Relaxed structures from a DFT study of these cases:
- HfCl4 adsorbed on a full inhibitor layer of 1-hexene (bound by BuCHCH2 → C6H11* + ½ H2; 4.4 per nm²) on bare Ru(0001)
- the reaction HfCl4 → HfCl3* + Cl* at a full inhibitor layer of 1-hexene (bound by BuCHCH2 → C6H11* + ½ H2; 4.4 per nm²) on bare Ru(0001)
- HfCl4 adsorbed on a full inhibitor layer of 1-hexene (bound by BuCHCH2 → C6H11* + ½ H2; 4.4 per nm²), less one molecule per cell, on bare Ru(0001)
- the reaction HfCl4 → HfCl3* + Cl* at a full inhibitor layer of 1-hexene (bound by BuCHCH2 → C6H11* + ½ H2; 4.4 per nm²), less one molecule per cell, on bare Ru(0001)

They can include metastable forms and reference structures, such as a clean host or a free molecule. Learned potentials proposed many of the starting structures, and made any amorphous part.

A slab (C42Cl4H77HfRu100), relaxed in r2SCAN+rVV10 with the first 50 atoms held:
224
Lattice="13.485 0 0 -6.7425 11.6784 0 0 0 30" pbc="T T F"
Ru 0 1.557 6
Ru 2.697 1.557 6
Ru 5.394 1.557 6
Ru 8.091 1.557 6
Ru 10.788 1.557 6
Ru -1.349 3.893 6
Ru 1.348 3.893 6
Ru 4.045 3.893 6
Ru 6.742 3.893 6
Ru 9.439 3.893 6
Ru -2.697 6.229 6
Ru 0 6.229 6
Ru 2.697 6.229 6
Ru 5.394 6.229 6
Ru 8.091 6.229 6
Ru -4.046 8.564 6
Ru -1.349 8.564 6
Ru 1.348 8.564 6
Ru 4.045 8.564 6
Ru 6.742 8.564 6
Ru -5.394 10.9 6
Ru -2.697 10.9 6
Ru 0 10.9 6
Ru 2.697 10.9 6
Ru 5.394 10.9 6
Ru 1.348 0.779 8.126
Ru 4.045 0.779 8.126
Ru 6.742 0.779 8.126
Ru 9.439 0.779 8.126
Ru 12.136 0.779 8.126
Ru 0 3.114 8.126
Ru 2.697 3.114 8.126
Ru 5.394 3.114 8.126
Ru 8.091 3.114 8.126
Ru 10.788 3.114 8.126
Ru -1.349 5.45 8.126
Ru 1.348 5.45 8.126
Ru 4.045 5.45 8.126
Ru 6.742 5.45 8.126
Ru 9.439 5.45 8.126
Ru -2.697 7.786 8.126
Ru 0 7.786 8.126
Ru 2.697 7.786 8.126
Ru 5.394 7.786 8.126
Ru 8.091 7.786 8.126
Ru -4.046 10.121 8.126
Ru -1.349 10.121 8.126
Ru 1.348 10.121 8.126
Ru 4.045 10.121 8.126
Ru 6.742 10.121 8.126
Ru 2.712 1.558 10.204
Ru 5.382 1.557 10.232
Ru -1.35 3.883 10.24
Ru 1.333 3.889 10.242
Ru -2.701 6.225 10.184
Ru 2.706 6.224 10.189
Ru 5.383 6.229 10.248
Ru -4.029 8.561 10.236
Ru -1.355 8.551 10.248
Ru 4.03 8.556 10.25
Ru -5.391 10.911 10.24
Ru -2.704 10.92 10.236
Ru 2.699 10.91 10.233
Ru -0.004 1.55 10.263
Ru 8.081 1.55 10.274
Ru 10.774 1.556 10.251
Ru 4.053 3.899 10.272
Ru 6.736 3.889 10.251
Ru 9.429 3.899 10.256
Ru 0.011 6.238 10.258
Ru 8.118 6.233 10.268
Ru 1.362 8.558 10.271
Ru 6.74 8.572 10.261
Ru 0.002 10.913 10.26
Ru 5.387 10.902 10.254
Ru 6.76 0.789 12.333
Ru 9.427 0.818 12.303
Ru 0.004 3.139 12.284
Ru 2.649 3.092 12.265
Ru 8.113 3.123 12.299
Ru 10.756 3.08 12.289
Ru -1.341 5.424 12.294
Ru 4.027 5.441 12.322
Ru 6.748 5.443 12.307
Ru -0.003 7.786 12.288
Ru 8.025 7.77 12.321
Ru -1.355 10.097 12.29
Ru 4.019 10.129 12.312
Ru 6.738 10.157 12.296
Ru 1.352 0.775 12.358
Ru 3.983 0.785 12.375
Ru 12.126 0.815 12.388
Ru 5.397 3.139 12.369
Ru 1.314 5.432 12.352
Ru 9.439 5.418 12.387
Ru 5.43 7.802 12.365
Ru -4.035 10.113 12.374
Ru 1.329 10.112 12.379
Ru -2.69 7.838 12.465
Ru 2.7 7.83 12.472
C -2.671 6.265 13.744
C 5.271 1.527 13.77
C 2.634 6.245 13.766
C 0.114 0.208 13.862
C 6.847 7.152 13.869
C -2.763 9.28 13.887
C 2.609 9.264 13.889
H -1.605 5.775 14.038
H 6.225 0.91 14.111
H 3.63 5.685 14.103
H 6.843 6.05 14.202
H -1.809 9.842 14.21
H 6.842 10.815 14.247
H 3.525 9.838 14.262
C 1.517 5.784 14.522
C 12.698 1.047 14.565
C 5.162 2.712 14.555
C 9.83 5.694 14.588
C 5.929 7.909 14.623
C 1.409 9.598 14.561
C -3.895 9.701 14.616
H -0.485 2.092 14.681
H 0.691 8.783 14.694
H 6.132 8.973 14.733
H 4.153 3.027 14.82
H 0.8 6.543 14.844
H -4.677 8.958 14.774
H 2.137 3.771 14.929
H 10.77 3.792 14.948
H 9.057 6.357 14.973
H 7.166 2.663 15.319
H 1.881 11.547 15.313
C 1.544 4.565 15.407
H 0.523 4.164 15.478
H 6.379 4.226 15.45
C 10.22 4.565 15.508
H 4.671 11.258 15.468
H -4.73 11.449 15.528
H -2.983 11.424 15.482
C 6.208 3.149 15.552
H 4.024 7.596 15.569
C 1.317 10.658 15.622
C -3.863 10.792 15.647
C 11.862 0.549 15.714
H 5.154 6.257 15.734
C 5.082 7.353 15.73
H 0.27 10.967 15.715
H 11.032 1.243 15.897
H 9.325 4.079 15.911
H -1.464 5.511 16.225
H 5.183 0.834 16.564
C -2.387 5.09 16.648
H -2.525 8.574 16.602
H 3.122 5.165 16.747
C 2.078 4.832 16.812
H 6.695 11.273 16.833
H 1.63 8.021 16.894
H 2.905 10.036 16.948
C 12.727 0.42 16.974
C 5.779 2.849 16.994
C 1.816 10.163 16.987
H -0.141 1.322 17.08
H -2.894 5.928 17.139
C 5.518 7.913 17.085
H 5.314 8.992 17.107
C -3.855 10.202 17.063
H -1.414 3.258 17.206
H 4.792 3.294 17.17
H 6.604 7.809 17.194
H 0.117 8.845 17.191
H -4.754 9.583 17.197
H -1.733 10 17.242
H 6.769 0.975 17.299
C 5.746 1.367 17.338
H 2.531 2.778 17.263
H 1.524 5.667 17.262
C 1.182 8.852 17.449
C -2.619 9.363 17.358
H 6.466 3.363 17.681
C 1.979 3.611 17.718
C -2.03 4.033 17.68
H 1.627 10.946 17.732
H 0.934 3.287 17.764
H -3.931 11.016 17.794
H 10.541 3.521 18.003
H 3.737 7.281 18.106
H 4.581 10.98 18.165
C 11.939 0.203 18.258
Cl 8.108 5.638 18.272
H 5.08 6.17 18.259
C 4.821 7.237 18.257
H 11.239 1.035 18.393
H -0.393 5.133 18.575
C 5.13 1.083 18.7
H 4.085 1.4 18.729
C -2.633 8.739 18.746
H 5.164 0.018 18.941
C -1.306 4.617 18.885
H -3.493 8.072 18.861
H -1.731 8.151 18.932
C 1.34 8.629 18.947
C 2.497 3.885 19.122
H 3.55 4.176 19.102
H 0.982 7.642 19.252
H 2.386 8.713 19.253
H -1.933 5.351 19.399
H 6.794 10.92 19.365
C 12.849 0.085 19.473
H 5.654 1.617 19.495
H 0.775 9.377 19.51
H -2.703 9.501 19.526
H -0.031 0.989 19.593
Cl 8.616 2.098 19.614
H -1.026 3.848 19.609
H 1.94 4.703 19.588
C 5.187 7.861 19.595
H 4.905 8.917 19.623
H 2.407 3.01 19.769
H 6.266 7.811 19.768
Hf 7.998 4.264 20.117
H 4.689 7.358 20.427
H 5.538 11.618 20.394
Cl 5.862 4.298 20.969
Cl 9.423 5.095 21.717

A slab (C42Cl4H77HfRu100), relaxed in r2SCAN+rVV10 with the first 50 atoms held:
224
Lattice="13.485 0 0 -6.7425 11.6784 0 0 0 30" pbc="T T F"
Ru 0 1.557 6
Ru 2.697 1.557 6
Ru 5.394 1.557 6
Ru 8.091 1.557 6
Ru 10.788 1.557 6
Ru -1.349 3.893 6
Ru 1.348 3.893 6
Ru 4.045 3.893 6
Ru 6.742 3.893 6
Ru 9.439 3.893 6
Ru -2.697 6.229 6
Ru 0 6.229 6
Ru 2.697 6.229 6
Ru 5.394 6.229 6
Ru 8.091 6.229 6
Ru -4.046 8.564 6
Ru -1.349 8.564 6
Ru 1.348 8.564 6
Ru 4.045 8.564 6
Ru 6.742 8.564 6
Ru -5.394 10.9 6
Ru -2.697 10.9 6
Ru 0 10.9 6
Ru 2.697 10.9 6
Ru 5.394 10.9 6
Ru 1.348 0.779 8.126
Ru 4.045 0.779 8.126
Ru 6.742 0.779 8.126
Ru 9.439 0.779 8.126
Ru 12.136 0.779 8.126
Ru 0 3.114 8.126
Ru 2.697 3.114 8.126
Ru 5.394 3.114 8.126
Ru 8.091 3.114 8.126
Ru 10.788 3.114 8.126
Ru -1.349 5.45 8.126
Ru 1.348 5.45 8.126
Ru 4.045 5.45 8.126
Ru 6.742 5.45 8.126
Ru 9.439 5.45 8.126
Ru -2.697 7.786 8.126
Ru 0 7.786 8.126
Ru 2.697 7.786 8.126
Ru 5.394 7.786 8.126
Ru 8.091 7.786 8.126
Ru -4.046 10.121 8.126
Ru -1.349 10.121 8.126
Ru 1.348 10.121 8.126
Ru 4.045 10.121 8.126
Ru 6.742 10.121 8.126
Ru 2.712 1.559 10.203
Ru 5.382 1.558 10.232
Ru -1.349 3.883 10.24
Ru 1.333 3.891 10.243
Ru -2.701 6.224 10.182
Ru 2.705 6.226 10.191
Ru -4.029 8.561 10.236
Ru -1.353 8.551 10.248
Ru 4.031 8.554 10.249
Ru -5.39 10.911 10.239
Ru -2.703 10.919 10.235
Ru 2.698 10.911 10.235
Ru -0.004 1.551 10.263
Ru 8.081 1.551 10.273
Ru 10.775 1.555 10.254
Ru 4.054 3.901 10.273
Ru 6.736 3.89 10.253
Ru 9.43 3.898 10.255
Ru 0.013 6.237 10.255
Ru 5.382 6.23 10.25
Ru 8.118 6.232 10.267
Ru 1.361 8.556 10.269
Ru 6.739 8.573 10.262
Ru 0 10.912 10.259
Ru 5.39 10.905 10.251
Ru 6.75 0.79 12.327
Ru 9.428 0.823 12.303
Ru 0.006 3.14 12.284
Ru 2.648 3.093 12.265
Ru 8.112 3.122 12.298
Ru 10.758 3.081 12.29
Ru -1.338 5.425 12.292
Ru 4.025 5.445 12.325
Ru 6.749 5.443 12.307
Ru -0.004 7.786 12.288
Ru 8.025 7.768 12.32
Ru -1.351 10.091 12.295
Ru 4.027 10.129 12.31
Ru 6.743 10.158 12.295
Ru 1.354 0.774 12.352
Ru 3.976 0.786 12.373
Ru 12.131 0.815 12.394
Ru 5.399 3.142 12.372
Ru 1.316 5.435 12.355
Ru 9.439 5.417 12.381
Ru 5.433 7.801 12.368
Ru -4.032 10.113 12.374
Ru 1.333 10.122 12.371
Ru -2.689 7.832 12.459
Ru 2.69 7.838 12.488
C -2.67 6.26 13.742
C 5.246 1.534 13.769
C 2.631 6.255 13.774
C 0.13 0.208 13.862
C 6.847 7.149 13.872
C -2.76 9.269 13.878
C 2.646 9.304 13.87
H -1.602 5.772 14.036
H 6.185 0.888 14.093
H 3.626 5.694 14.112
H 6.835 6.049 14.207
H -1.801 9.826 14.206
H 3.624 9.868 14.169
H 6.858 10.817 14.25
C 1.51 5.796 14.525
C 12.732 1.051 14.579
C 5.197 2.718 14.563
C 9.831 5.675 14.578
C 5.942 7.917 14.629
C -3.886 9.684 14.615
C 1.537 9.789 14.602
H -0.453 2.099 14.675
H 6.153 8.981 14.725
H 0.793 6.559 14.838
H -4.672 8.943 14.765
H 4.211 3.08 14.854
H 10.792 3.778 14.892
H 0.762 9.07 14.869
H 9.059 0.048 15.006
H 2.165 3.803 14.968
H 9.053 6.328 14.972
H 7.201 2.502 15.255
H 6.567 4.125 15.435
C 1.544 4.588 15.424
C 6.3 3.067 15.533
H 0.532 4.165 15.486
C 10.22 4.524 15.468
C 1.644 11 15.486
H -2.912 11.337 15.531
H 4.739 11.265 15.528
H 0.667 11.49 15.544
H 4.031 7.611 15.564
H -4.66 11.44 15.575
C 5.089 7.385 15.745
C -3.821 10.744 15.675
C 11.933 0.559 15.755
H 9.326 4.008 15.836
H 5.174 6.29 15.785
H 11.109 1.25 15.965
H -1.51 5.497 16.262
C -2.418 5.012 16.646
H -2.732 8.337 16.557
H 5.995 0.65 16.768
H 4.38 1.314 16.784
C 2.05 4.895 16.832
H 3.074 5.286 16.772
H 3.087 10.152 16.85
H 6.801 11.283 16.821
C 2.139 10.703 16.904
C 12.844 0.435 16.985
C 5.929 2.787 16.997
H -0.016 1.334 17.059
H -1.334 3.217 17.108
C 5.504 7.996 17.085
H 5.318 9.078 17.056
H -1.743 9.662 17.124
C -3.84 10.108 17.071
H -2.966 5.793 17.185
H 6.586 7.881 17.221
H -4.794 9.579 17.212
C 5.362 1.398 17.258
H 2.635 2.882 17.31
H 5.211 3.542 17.346
H 1.445 5.7 17.269
C -2.689 9.137 17.304
H 0.989 8.93 17.351
H 2.366 11.658 17.396
H 6.835 2.918 17.604
C -2.033 3.898 17.607
C 2.017 3.677 17.747
H 0.182 10.436 17.744
H 0.996 3.282 17.779
H 10.563 3.298 17.834
C 1.153 9.93 17.771
H -3.818 10.902 17.828
Cl 7.922 5.581 18.028
H 3.692 7.516 18.14
H 4.743 11.009 18.24
C 12.11 0.228 18.302
H 4.943 6.299 18.272
C 4.773 7.383 18.271
H 11.42 1.064 18.468
C 5.251 1.082 18.743
H -0.533 5.027 18.693
C -2.686 8.528 18.699
H -1.852 7.835 18.834
H 4.835 0.086 18.912
C -1.42 4.422 18.898
H -3.611 7.974 18.881
H 3.518 4.371 19.145
H 6.231 1.118 19.226
C 2.493 3.994 19.156
C 1.62 9.818 19.215
H 4.607 1.805 19.25
H 2.592 9.323 19.279
H 7.007 10.938 19.338
H -2.126 5.065 19.434
C 13.073 0.107 19.476
H -2.608 9.298 19.472
H 0.203 1.007 19.567
H -1.127 3.613 19.572
H 1.866 4.763 19.616
C 5.215 7.973 19.602
H 5.029 9.049 19.637
H 1.727 10.808 19.667
H 2.469 3.115 19.803
H 6.29 7.83 19.754
H 0.915 9.25 19.825
Cl 8.922 2.501 20.047
Hf 7.946 4.591 20.107
H 4.693 7.513 20.443
H 5.803 11.643 20.421
Cl 5.801 4.394 20.908
Cl 9.129 5.967 21.518

A slab (C42H77Ru100), relaxed in r2SCAN+rVV10 with the first 50 atoms held:
219
Lattice="13.485 0 0 -6.7425 11.6784 0 0 0 27.5" pbc="T T F"
Ru 0 1.557 6
Ru 2.697 1.557 6
Ru 5.394 1.557 6
Ru 8.091 1.557 6
Ru 10.788 1.557 6
Ru -1.349 3.893 6
Ru 1.348 3.893 6
Ru 4.045 3.893 6
Ru 6.742 3.893 6
Ru 9.439 3.893 6
Ru -2.697 6.229 6
Ru 0 6.229 6
Ru 2.697 6.229 6
Ru 5.394 6.229 6
Ru 8.091 6.229 6
Ru -4.046 8.564 6
Ru -1.349 8.564 6
Ru 1.348 8.564 6
Ru 4.045 8.564 6
Ru 6.742 8.564 6
Ru -5.394 10.9 6
Ru -2.697 10.9 6
Ru 0 10.9 6
Ru 2.697 10.9 6
Ru 5.394 10.9 6
Ru 1.348 0.779 8.126
Ru 4.045 0.779 8.126
Ru 6.742 0.779 8.126
Ru 9.439 0.779 8.126
Ru 12.136 0.779 8.126
Ru 0 3.114 8.126
Ru 2.697 3.114 8.126
Ru 5.394 3.114 8.126
Ru 8.091 3.114 8.126
Ru 10.788 3.114 8.126
Ru -1.349 5.45 8.126
Ru 1.348 5.45 8.126
Ru 4.045 5.45 8.126
Ru 6.742 5.45 8.126
Ru 9.439 5.45 8.126
Ru -2.697 7.786 8.126
Ru 0 7.786 8.126
Ru 2.697 7.786 8.126
Ru 5.394 7.786 8.126
Ru 8.091 7.786 8.126
Ru -4.046 10.121 8.126
Ru -1.349 10.121 8.126
Ru 1.348 10.121 8.126
Ru 4.045 10.121 8.126
Ru 6.742 10.121 8.126
Ru 2.71 1.558 10.203
Ru 5.382 1.556 10.231
Ru -1.351 3.885 10.242
Ru 1.332 3.889 10.241
Ru 6.736 3.889 10.249
Ru -2.7 6.225 10.184
Ru 2.705 6.224 10.187
Ru 5.382 6.231 10.249
Ru -4.027 8.561 10.237
Ru -1.356 8.551 10.249
Ru -5.391 10.912 10.242
Ru -2.705 10.92 10.237
Ru 2.699 10.909 10.233
Ru -0.003 1.55 10.263
Ru 8.081 1.55 10.273
Ru 10.774 1.557 10.252
Ru 4.052 3.9 10.269
Ru 9.429 3.899 10.255
Ru 0.009 6.238 10.26
Ru 8.118 6.234 10.265
Ru 1.362 8.559 10.27
Ru 4.03 8.557 10.253
Ru 6.739 8.571 10.259
Ru 0.002 10.913 10.257
Ru 5.385 10.902 10.256
Ru 6.758 0.79 12.332
Ru 9.426 0.818 12.302
Ru 0.003 3.14 12.284
Ru 2.647 3.091 12.263
Ru 8.112 3.123 12.296
Ru 10.756 3.079 12.289
Ru -1.344 5.423 12.301
Ru 1.312 5.431 12.349
Ru 4.022 5.44 12.319
Ru 6.748 5.447 12.304
Ru -0.003 7.786 12.288
Ru 8.027 7.773 12.318
Ru -1.357 10.096 12.29
Ru 4.015 10.128 12.315
Ru 6.737 10.158 12.299
Ru 1.35 0.778 12.361
Ru 3.988 0.79 12.373
Ru 12.121 0.809 12.389
Ru 5.394 3.141 12.362
Ru 9.437 5.42 12.381
Ru 5.428 7.802 12.37
Ru -4.031 10.117 12.374
Ru 1.326 10.11 12.378
Ru -2.691 7.833 12.479
Ru 2.699 7.827 12.475
C 0.111 0.182 13.85
C 5.278 1.54 13.767
C 2.623 6.243 13.77
C -2.683 6.255 13.762
C 6.856 7.146 13.858
C -2.748 9.29 13.882
C 2.594 9.256 13.894
H 6.236 0.925 14.108
H 3.613 5.679 14.104
H -1.629 5.756 14.063
H 6.861 6.037 14.179
H -1.779 9.845 14.192
H 6.857 10.773 14.213
H 3.499 9.821 14.29
C 5.174 2.735 14.542
C 1.502 5.78 14.52
C 1.371 9.573 14.54
C 12.678 0.976 14.583
C 9.789 5.684 14.577
C 5.932 7.875 14.633
C -3.862 9.753 14.616
H -0.533 2.023 14.734
H 0.67 8.742 14.666
H 4.169 3.038 14.835
H 0.783 6.538 14.841
H 6.125 8.936 14.778
H -4.653 9.028 14.81
H 2.129 3.769 14.922
H 10.744 3.797 14.928
H 9.021 6.358 14.954
H 7.208 2.75 15.205
H 6.388 4.293 15.346
H 1.765 11.537 15.299
H 0.497 4.141 15.429
C 1.516 4.551 15.393
H 4.73 11.097 15.434
H -2.903 11.49 15.402
C 6.251 3.215 15.484
C 10.107 4.515 15.471
H -4.648 11.544 15.483
H 5.031 6.179 15.568
C 1.246 10.622 15.61
C -3.788 10.878 15.61
C 11.865 0.403 15.714
H 9.189 3.975 15.728
C 5.118 7.259 15.731
H 4.097 7.662 15.723
H 0.187 10.885 15.716
H 10.998 1.044 15.916
H -1.762 5.533 16.469
H 5.31 0.909 16.649
H -2.452 8.687 16.629
C -2.658 4.96 16.746
C 2.008 4.798 16.817
H 3.035 5.182 16.786
H 1.699 8.001 16.809
H 6.802 11.241 16.763
H 2.884 10.088 16.908
C 12.734 0.274 16.97
C 5.93 2.942 16.957
C 1.79 10.145 16.963
C -3.758 10.346 17.047
H 6.985 1.093 17.135
H -1.596 3.127 17.068
H 6.796 7.173 17.088
C 5.754 7.521 17.099
H -0.257 1.234 17.166
H 2.557 2.753 17.198
H 4.937 3.352 17.187
H 0.172 8.739 17.239
H -4.661 9.745 17.225
H -1.634 10.122 17.217
C 5.972 1.466 17.322
H 1.403 5.586 17.285
H 10.187 5.654 17.306
H 5.796 8.604 17.277
C 1.251 8.791 17.422
C -2.528 9.502 17.358
H 6.641 3.492 17.587
C 11.234 3.796 17.639
H 0.924 3.159 17.679
C 1.952 3.537 17.672
H 1.562 10.905 17.721
H -3.809 11.191 17.745
H 10.345 3.206 17.894
H 4.757 10.548 18.036
H 5.072 5.755 18.106
H 3.93 7.082 18.146
C 4.997 6.842 18.233
C 5.243 11.513 18.22
H 11.178 0.545 18.431
H -0.65 4.831 18.667
C 5.578 1.193 18.767
C -2.546 8.927 18.766
C -1.544 4.25 18.909
H -3.416 8.28 18.907
C 1.532 8.531 18.896
H 5.652 0.13 19.008
H 4.548 1.507 18.957
H -1.653 8.332 18.973
C 2.422 3.769 19.101
H 3.457 4.119 19.124
H 2.594 8.66 19.123
H 1.25 7.517 19.191
H 6.964 10.67 19.233
C 6.17 11.397 19.424
H 6.222 1.739 19.461
H -1.232 3.404 19.525
H -2.195 4.885 19.513
H 0.976 9.23 19.526
H -2.602 9.72 19.517
H -0.093 0.678 19.639
H 1.807 4.527 19.594
C 5.505 7.237 19.612
H 2.365 2.856 19.697
H 6.562 6.982 19.731
H 5.409 8.316 19.768
H 5.635 11.082 20.321
H 4.948 6.735 20.406

A slab (C42Cl4H77HfRu100), relaxed in r2SCAN+rVV10 with the first 50 atoms held:
224
Lattice="13.485 0 0 -6.7425 11.6784 0 0 0 30" pbc="T T F"
Ru 0 1.557 6
Ru 2.697 1.557 6
Ru 5.394 1.557 6
Ru 8.091 1.557 6
Ru 10.788 1.557 6
Ru -1.349 3.893 6
Ru 1.348 3.893 6
Ru 4.045 3.893 6
Ru 6.742 3.893 6
Ru 9.439 3.893 6
Ru -2.697 6.229 6
Ru 0 6.229 6
Ru 2.697 6.229 6
Ru 5.394 6.229 6
Ru 8.091 6.229 6
Ru -4.046 8.564 6
Ru -1.349 8.564 6
Ru 1.348 8.564 6
Ru 4.045 8.564 6
Ru 6.742 8.564 6
Ru -5.394 10.9 6
Ru -2.697 10.9 6
Ru 0 10.9 6
Ru 2.697 10.9 6
Ru 5.394 10.9 6
Ru 1.348 0.779 8.126
Ru 4.045 0.779 8.126
Ru 6.742 0.779 8.126
Ru 9.439 0.779 8.126
Ru 12.136 0.779 8.126
Ru 0 3.114 8.126
Ru 2.697 3.114 8.126
Ru 5.394 3.114 8.126
Ru 8.091 3.114 8.126
Ru 10.788 3.114 8.126
Ru -1.349 5.45 8.126
Ru 1.348 5.45 8.126
Ru 4.045 5.45 8.126
Ru 6.742 5.45 8.126
Ru 9.439 5.45 8.126
Ru -2.697 7.786 8.126
Ru 0 7.786 8.126
Ru 2.697 7.786 8.126
Ru 5.394 7.786 8.126
Ru 8.091 7.786 8.126
Ru -4.046 10.121 8.126
Ru -1.349 10.121 8.126
Ru 1.348 10.121 8.126
Ru 4.045 10.121 8.126
Ru 6.742 10.121 8.126
Ru 2.694 1.549 10.224
Ru 5.381 1.562 10.229
Ru 10.786 1.557 10.194
Ru -1.34 3.886 10.249
Ru -2.709 6.223 10.199
Ru 2.699 6.239 10.206
Ru -4.034 8.557 10.237
Ru -1.346 8.553 10.236
Ru 1.361 8.56 10.234
Ru 4.032 8.563 10.234
Ru -5.379 10.897 10.244
Ru -2.7 10.892 10.212
Ru 0.005 10.929 10.245
Ru 2.696 10.918 10.244
Ru 0.01 1.556 10.278
Ru 8.072 1.553 10.254
Ru 1.348 3.889 10.271
Ru 4.056 3.901 10.269
Ru 6.748 3.887 10.256
Ru 9.43 3.899 10.271
Ru 0.017 6.225 10.25
Ru 5.377 6.225 10.256
Ru 8.123 6.229 10.269
Ru 6.751 8.559 10.251
Ru 5.385 10.913 10.262
Ru 4.011 0.762 12.295
Ru 6.765 0.769 12.335
Ru 9.448 0.8 12.277
Ru -0.027 3.143 12.319
Ru 2.705 3.099 12.303
Ru 8.109 3.084 12.346
Ru 10.815 3.084 12.289
Ru -1.349 5.47 12.272
Ru 4.012 5.466 12.319
Ru 6.736 5.456 12.301
Ru 0.012 7.789 12.273
Ru 5.44 7.77 12.321
Ru 8.009 7.768 12.33
Ru -1.314 10.099 12.294
Ru 4.018 10.114 12.338
Ru 6.748 10.133 12.292
Ru 1.344 0.74 12.357
Ru 12.176 0.749 12.363
Ru 5.363 3.137 12.362
Ru 1.318 5.462 12.363
Ru 9.449 5.467 12.406
Ru -2.663 7.829 12.441
Ru 2.682 7.845 12.44
Ru -3.993 10.134 12.369
Ru 1.4 10.133 12.371
C -2.677 6.326 13.822
C 2.607 6.336 13.806
C -2.661 9.279 13.83
C 4.922 1.636 13.854
C 6.763 7.012 13.878
C 2.623 9.39 13.944
C 6.769 11.608 13.876
H 6.851 5.863 14.119
H 3.795 9.705 14.08
H -1.629 9.789 14.107
H 6.711 10.433 14.072
H 3.19 2.89 14.209
H -1.712 5.789 14.154
H 3.545 5.781 14.19
C 4.332 2.862 14.278
Cl -1.393 3.067 14.349
H 5.729 1.227 14.48
C 1.419 6.03 14.524
Cl 8.104 2.571 14.712
C 9.723 6.05 14.671
H 0.734 6.876 14.668
C -3.648 9.8 14.672
H 9.013 6.863 14.795
Hf 1.926 11.648 14.779
H -4.501 9.165 14.91
C 6.364 7.606 15.045
C 0.232 0.446 15.122
H 6.326 8.692 15.087
H 0.27 1.525 15.23
C 2.187 9.374 15.309
H 1.909 4.126 15.392
H 1.149 9.04 15.423
H -2.373 11.346 15.354
C 4.756 3.557 15.547
H 5.847 3.646 15.544
H 10.155 4.113 15.486
H 0.246 4.627 15.596
H 4.347 4.573 15.585
C 1.277 4.994 15.605
C -3.291 10.854 15.679
H -4.052 11.635 15.73
C 9.724 5.062 15.798
Cl 10.529 0.533 16.131
H 8.686 4.847 16.074
H 6.41 5.835 16.223
C 6.147 6.892 16.335
H 3.236 7.803 16.275
H 4.095 9.338 16.281
H -5.81 10.467 16.292
Cl 6.877 0.018 16.388
C 3.1 8.888 16.404
C -6.485 11.325 16.384
H -2.486 8.232 16.506
H -1.166 9.384 16.485
H 5.995 10.896 16.505
H 5.089 6.927 16.628
H 4.732 1.77 16.739
H 3.226 2.674 16.79
C 4.318 2.782 16.79
H -1.999 5.842 16.794
C 1.579 5.545 17
C -2.054 9.079 17.048
C -3.024 5.543 17.053
H 2.65 5.769 17.086
H 1.057 6.502 17.133
H 8.014 7.655 17.118
C -3.054 10.233 17.064
H -3.509 6.439 17.459
C 6.976 7.528 17.456
H -4.002 9.879 17.489
C 0.586 0.471 17.622
H 1.625 0.823 17.57
H -0.046 1.367 17.623
H 11.102 3.615 17.745
H 6.595 8.536 17.657
H -2.69 11.024 17.732
C 2.589 9.158 17.812
H 1.568 8.765 17.911
H 1.662 3.621 17.964
H 5.871 3.551 18.049
H 0.088 4.38 18.008
H 2.514 10.238 17.973
C 4.779 3.449 18.078
C 10.496 4.45 18.116
H 4.377 4.47 18.127
C 1.16 4.585 18.107
H 9.485 4.044 18.245
H -0.963 7.789 18.416
C -1.637 8.649 18.445
H 7.425 5.731 18.539
C 6.961 6.705 18.736
H 3.542 7.451 18.706
H 4.499 8.92 18.766
C 3.478 8.533 18.879
H -5.77 10.465 18.901
C -6.371 11.381 18.918
H 5.923 6.498 19.021
H -1.12 9.462 18.962
H 6.066 11.061 18.969
H -2.502 8.366 19.052
H 4.782 1.658 19.292
C 4.369 2.669 19.319
H 3.281 2.584 19.384
H -1.468 5.387 19.352
C -2.46 4.941 19.456
C 1.462 5.123 19.497
H 2.535 5.28 19.634
H 8.709 7.652 19.601
H 0.968 6.085 19.66
H -3.117 5.706 19.877
C 7.681 7.404 19.88
C 0.725 0.525 20.149
H 1.78 0.81 20.134
H 7.178 8.338 20.144
H 0.133 1.443 20.187
H 4.719 3.15 20.234
H 11.099 4.128 20.181
H 1.124 4.438 20.277
C 2.985 8.797 20.294
H 1.974 8.406 20.432
H 2.953 9.869 20.501
H 7.72 6.779 20.774
H 3.629 8.329 21.041
H -6.199 11.649 21.071
